| formula | symmetry | functional | Sr 4d partial density of states at the Fermi level per eV per Sr atom | N 2p partial density of states at the Fermi level per eV per N atom |
|---|---|---|---|---|
| Sr₆Mg₂N | Fm3̄m | r2SCAN | 0.81 | 0.042 |